We ran DFT-PBEsol on Tl2Fe5Cr in I4/mmm and found that its compression modulus is 132 GPa.
We ran DFT (LDA) on Cd4GeSiO8 in P2/m (+2.4% biaxial strain in the (010) plane, other dimensions held) and found that its electron effective mass is 0.14 mₑ.